Si on the Ga site (Si_Ga) in rhombohedral Sc₄RuCu₂Ga [R3̄m, #166] (1 out of 4) was studied in r²SCAN, where its lattice constant a equals 4.588 Å, its lattice constant c equals 22.61 Å, its mean distance from the doped site to its 14 nearest neighbours equals 3.025 Å and its change in volume per atom equals -0.385 %.
monoclinic chromium pentafluoride [C2/c, #15] was studied in HSE03 (remark: doubtful), where its computed widest gap near the Fermi level equals 2.128 eV.
Li on the Hg site (Li_Hg) in zinc-blende mercuric selenide (1 out of 16) was studied in PET-OMat-S (machine-learned potential), where its substitution energy equals -1.3 eV.
cubic Hf₂Ru₆C [Fm3̄m, #225] was studied in HSE, where its computed band gap equals 0.0 eV.
A (010) slab of orthorhombic ZrTiPt₂Si₂ [Pmc2₁, #26] (7.4 Å thick) was studied in rev-vdW-DF2, where its density of states within about 0.2 eV of the Fermi level equals 0.847 states/eV per atom.
Within r2SCAN+rVV10, the (001) surface of FeRh2Al8 [Immm] (5.3 Å film) (remark: not the ground state; doubtful: it includes the strain energy of another functional's geometry) is found to have a surface energy of 2.0 J/m².
hexagonal palladium monotelluride was studied in r²SCAN, where its density of states within about 0.2 eV of the Fermi level equals 0.517 states/eV per atom and its mean Fermi velocity equals 5.781 10⁵ m/s.
triclinic Ta₂TiPt₂Se₁₀ [P1, #1] was studied in r2SCAN+D3(BJ), where its density of states within about 0.4 eV of the Fermi level equals 0.313 states/eV per atom.
Within HSE, a (112̄0) slab of rhombohedral Pt₂CuZn [R3̄m, #166] (5.5 Å thick) (remark: doubtful: it includes the strain energy of another functional's geometry) is found to have a surface energy of 1.7 J/m².
orthorhombic CrCoP [Pnma, #62] was studied in r²SCAN (remark: doubtful), where its formation energy equals -0.5 eV per atom.
Within HSE, the (010) surface of Ga2AlP2Sb [Cm] (4.0 Å film) is found to have a mean distance to the nearest neighbour of 2.346 Å, a distance between the film's outermost nuclei of 3.136 Å and a shortest distance between two atoms of 2.288 Å.
Within r²SCAN, a (112̄0) slab of rhombohedral LaPd₂Ga [R3̄m, #166] (13.1 Å thick) is found to have a mean distance to the nearest neighbour of 2.692 Å, a distance between the film's outermost nuclei of 10.97 Å and a shortest distance between two atoms of 2.542 Å.